First-principles data

DFT (PBEsol) predicts that Rb2KInBr4 (P2/m) (+2% uniaxial strain along [001], other dimensions held) has a lowest Γ-point phonon frequency excluding acoustic modes (imaginary reported as negative) of 29.48 1/cm, a mean electronic dielectric constant ε_∞ of 3.154 and a directionally averaged long-wavelength refractive index of 1.776. DFT (PBEsol) gives InGaP2 (Cmmm) (at 1.5 GPa) a volume per atom of 23.4 Å³/atom.